1. InGaZnO4 [P2/m, no. 10], Ag replacing Ga, Ga and Zn ordered in rows, charge -2, atom: Ga with 5 O at 1.87 to 1.99 Å, 3.2 Å from the defect: r²SCAN Bader charge of Ga (ground state) 1.93 e, change in the Bader charge of Ga (from the perfect crystal) 0.00 e
2. wurtzite GaN [P63mc], vacancy of N next to interstitial H, charge 0, atom: Ga with 1 H at 1.67 Å and 3 N at 1.92 to 1.93 Å, 1.7 Å from the defect: r²SCAN (remark: the vacancy's electrons may be shared out unevenly) Bader charge of Ga (ground state) 1.51 e, change in the Bader charge of Ga (from the perfect crystal) -0.10 e
3. bare (010) face of beta-Ga2O3, surface Ga atom (bonded to 4 O; 1.5 Å below the surface's top heavy atom; one of 4 alike): r2SCAN on r2SCAN+rVV10 geometries (remark: the surface is metastable, as it has a lower form) Bader charge of Ga (ground state) 1.89 e, Bader charge of Ga (with the core hole, counting its charge) 2.29 e